Simulation summary

compound; symmetry; theory; remark; ΔHf [eV/atom]
Pt2GeSi2; I4/mmm; r²SCAN; doubtful: it includes the strain energy of another functional's geometry; -0.23